{"compound": "tetragonal (P42/nmc) ZrO2", "system": "clamped to the polar phase's (011) plane at +2% biaxial strain, in its own lowest orientation", "method": "r2SCAN meta-GGA", "remark": "the same calculation in r2SCAN+rVV10 missed its lab check", "relative energy with respect to the ferroelectric Pca2_1 film [meV per formula unit]": 37.7}